Formula; System; Method; Distance between Fe and N [Å]
gaseous Fe(NO)⁻; triplet, anion of: nitrosyliron; ωB97X-D3(BJ); 1.809